When the (100) orthorhombic Mo2N surface (Pbcn, #60) (outermost layer N, subsurface 2 Mo) is calculated with r2SCAN, the work function is 5.4 eV. When Mo2N (phase not stated) is measured, the work function is 5.33 eV.